{"compound": "antiperovskite Mg3BiN", "method": "DFT (r2SCAN)", "closest Mg–N contact distance [Å]": 2.20, "closest Mg–Bi contact distance [Å]": 3.11}
{"compound": "orthorhombic ZrGe", "space_group": "#63", "method": "DFT (r2SCAN)", "ρ × λ (worst axis) [×10⁻¹⁶ Ω m²]": 27.5}
{"compound": "RhZn", "space_group": "Pm-3m", "method": "DFT (r2SCAN)", "ε2^inter(3 eV)": 12, "ε2^inter(5 eV)": 4.3}
{"compound": "orthorhombic NaLiB4O7", "space_group": "#43", "method": "r²SCAN shifted to the HSE06 gap", "refractive index na at 589 nm": 1.60, "real part of the refractive index for E ∥ b at 589 nm": 1.59, "n (E ∥ c, λ = 589 nm)": 1.55}
{"compound": "Sr2NpO5", "space_group": "C2/c", "method": "r²SCAN+U", "ΔE_hull [meV atom⁻¹]": 0.0, "mass per unit volume [g/cm^3]": 6.36}
{"compound": "triclinic Cu3Cr2O8", "space_group": "#2", "method": "r²SCAN+U", "ΔE_hull [meV atom⁻¹]": 57, "mass per unit volume [g/cm^3]": 4.58}
{"compound": "triclinic K2Ca3Si3O10", "space_group": "#2", "method": "DFT (r2SCAN)", "electron effective mass mn* (density of states) [mₑ]": 0.52, "effective DOS Nc (T = 300 K) [cm⁻³]": 9.4e+18, "energy separation between the two lowest conduction bands [eV]": 1.08, "valence-band hole effective mass [mₑ]": 5.6, "m*_DOS,h [mₑ]": 5.4, "effective density of states at the valence band edge at 300 K [cm⁻³]": 3.1e+20}
{"compound": "La2CuN2", "space_group": "I4/mmm", "method": "DFT (r2SCAN)", "plasma frequency ωp [eV]": 3.95, "root mean square (RMS) electron velocity on the Fermi surface [×10⁵ m/s]": 5.86, "figure of merit ρ0λ [×10⁻¹⁶ Ω m²]": 18.9, "ωp,min [eV]": 3.53, "largest principal plasma frequency [eV]": 4.15, "resistivity–mean free path product along the best axis [×10⁻¹⁶ Ω m²]": 17.0}